DFT results

[LDA] rutile MgF2(110) surface, 9.8 Å thick film (remark: doubtful: it includes the strain energy of another functional's geometry): E_surf = 0.91 J m-2
[rev-vdW-DF2] PtPdS4 in P2/m: a = 4.721 Å, length of lattice vector b = 3.585 Å, cell parameter along the c axis = 6.224 Å
[revPBE] Cs4Pb2SnGeI12 in Pm, monoclinic (remark: doubtful: it includes the strain energy of another functional's geometry): E_f = -0.92 eV atom⁻¹
[SevenNet-l3i5 (machine-learned potential)] YPtGa(10-10) surface in P-62m, hexagonal, 6.3 Å thick film: E_surf = 1.14 J m-2
[r2SCAN] MgZn2Te3 in Cm, monoclinic, Al atom occupying a Mg lattice site (Al(Mg)) (site 2 of 2), x_Al = 25%: a = 16.27 Å, length of lattice vector b = 4.454 Å, cell parameter along the c axis = 10.40 Å, mean distance between the dopant and its 4 nearest neighbours = 2.674 Å, relative variation of the volume per atom = -0.443 %
[LDA (VWN)] Zn2SeS in P-4m2, tetragonal (remark: doubtful: it includes the strain energy of another functional's geometry): enthalpy of mixing ΔH_mix from the F-43m end members ZnS and ZnSe = 9.992 meV/atom
[PBE] PdAuSn8(100) surface in C222, orthorhombic, 9.9 Å thick film: E_surf = 0.56 J m-2
[LAK] WMoS3Se in Pm, monoclinic, sheet, 2-layer (remark: doubtful): electron affinity = 4.65 eV
[PBE] ZrTa4C5(010) surface in Immm, orthorhombic, 4.5 Å thick film: average nearest-neighbor distance = 2.170 Å, height difference between the highest and lowest nuclei in the film = 2.559 Å, minimum nearest-neighbour distance = 2.138 Å
[rigid-ion Morse (force field)] monoclinic ZrO2(001) surface, 5.2 Å thick film: E_surf = 2.24 J m-2 [experiment: ZrO2 (monoclinic, P21/c): mean surface energy = 1.9 J/m² (surface enthalpy, derived from calorimetric data)]
[PET-OMAD-S (machine-learned potential)] HfSi(11-20) surface in P63/mmc, hexagonal, 3.7 Å thick film: E_surf = 1.61 J m-2
[PBEsol] SnGeSSe in R3m, rhombohedral (remark: doubtful: it relaxed to a cell whose proportions differ from the given one's by over 8%): E_f = -0.34 eV atom⁻¹
[r2SCAN] Sc2O2Se in I4/mmm, tetragonal, I atom occupying a Se lattice site (I(Se)), 1-in-5 replacement: a = 3.649 Å, cell parameter along the c axis = 11.32 Å, mean distance between the dopant and its 22 nearest neighbours = 3.395 Å, relative variation of the volume per atom = 2.153 %
[PBEsol] Li3OCl in Pm-3m, cubic, Te atom occupying a Cl lattice site (Te(Cl)), 1-in-8 replacement: a = 3.880 Å, mean distance between the dopant and its 12 nearest neighbours = 2.784 Å, relative variation of the volume per atom = 3.089 %
[PBE] CuPt-type InGaAs2, Zn atom occupying an In lattice site (Zn(In)), 1-in-7 replacement (remark: doubtful: it includes the strain energy of another functional's geometry): substitution energy E_sub = 0.41 eV
[PBEsol] Al2PAs(11-20) surface in R3m, rhombohedral, 5.9 Å thick film: E_surf = 0.94 J m-2
[optB86b-vdW] GeSb2Te4, sheet (remark: doubtful): electron affinity = 4.28 eV
[HSEsol] LiCuO2 in C2/m: calculated direct gap Eg,dir = 2.675 eV
[HSE06] wurtzite ZnS in P63mc, (11-20) surface, 7.6 Å film: calculated direct gap Eg,dir = 3.985 eV [experiment: bulk ZnS (2H, P63mc): band gap = 3.91 eV (2 K, gap at Gamma)]
[PBEsol] tetragonal WSi2(001) surface in I4/mmm, tetragonal, 7.8 Å thick film: DOS within ~0.2 eV of EF = 0.592 states/eV per atom
[PBEsol] Ta3W4Mo in Pmm2, orthorhombic: DOS within ~0.4 eV of EF = 0.767 states/eV per atom
[PBE] Al5Sb3PAs in P1, triclinic: mass density = 3.773 g/cm3, average nearest-neighbor distance = 2.508 Å, a = 5.981 Å, length of lattice vector b = 7.305 Å, cell parameter along the c axis = 7.330 Å, mean nearest-neighbour (NN) distance of phosphorus for a coordination number of 4 = 2.416 Å
[PBE] TaSn2GeO8 in I-42m: mass density = 7.690 g/cm3, average nearest-neighbor distance = 1.980 Å, a = 5.043 Å, cell parameter along the c axis = 10.51 Å, mean nearest-neighbour (NN) distance of tin for a coordination number of 4 = 2.100 Å, mean nearest-neighbour (NN) distance of tantalum for a coordination number of 4 = 2.101 Å
[BLYP] Li4CdP2(11-20) surface in R-3m, rhombohedral, 6.6 Å thick film: ionization energy = 3.63 eV